beta-ditantalum nitride, dilute Fe solute by DFT (r2SCAN) (remark: it replaces Ta; with a chemical potential of -0.39 eV for the replaced atom) -> solution enthalpy referenced to the pure solute element 1.61 eV
Fe<sub>6</sub>Ga<sub>6</sub>Mn in Immm, dilute Pt solute by DFT (r2SCAN) (remark: it replaces Fe; with a chemical potential of -0.17 eV for the replaced atom) -> solution enthalpy referenced to the pure solute element -0.68 eV
IrSn<sub>4</sub> in P3<sub>1</sub>21, dilute Si solute by DFT (r2SCAN) (remark: it replaces Sn; with a chemical potential of 0.0 eV for the replaced atom) -> solution enthalpy referenced to the pure solute element 0.32 eV
N<sub>8</sub>Ti<sub>7</sub>V in Fm-3m, dilute nitrogen-site oxygen (O<sub>N</sub>) by DFT (r2SCAN) (remark: with a chemical potential of -2.14 eV for the replaced atom) -> solution enthalpy referenced to the pure solute element -3.88 eV
Hf3Al3C5 in P63/mmc, dilute Co solute by DFT (r2SCAN) (remark: it replaces Al; with a chemical potential of -0.42 eV for the replaced atom) -> solution enthalpy referenced to the pure solute element 1.23 eV
Ta3S2 in Aem2, dilute Si solute by DFT (r2SCAN) (remark: it replaces Ta; with a chemical potential of -0.21 eV for the replaced atom) -> solution enthalpy referenced to the pure solute element -0.36 eV
β-molybdenum diboride, dilute Zn solute by DFT (r2SCAN) (remark: it replaces Mo; with a chemical potential of -1.35 eV for the replaced atom) -> solution enthalpy referenced to the pure solute element 1.37 eV
NiSi2 in Fm-3m, dilute Ti solute by DFT (r2SCAN) (remark: it replaces Si; with a chemical potential of -0.1 eV for the replaced atom) -> solution enthalpy referenced to the pure solute element -0.77 eV